First-principles data

Heusler ScNi$_2$Sn by DFT (r2SCAN) => states at Fermi level with spin-orbit coupling 0.57 per eV per atom